{"formula": "Te3Se4", "sg": "#12", "xc": "HSE06+D3(BJ)", "remark": "doubtful", "computed energy gap [eV]": 0.29}
{"formula": "B1 NpSe", "xc": "TASK", "computed energy gap [eV]": 0.00}